Cl4 I2 La1 Y1 [R32], site: La1
functional: r2SCAN+U ΔSCF
ΔE_Stokes(Ce³⁺): 0.47 eV

La2 Mg3 O12 Si3 [I41/acd]
functional: r2SCAN+U ΔSCF
remark: in a strongly distorted host
ΔE_Stokes(Ce³⁺): 0.37 eV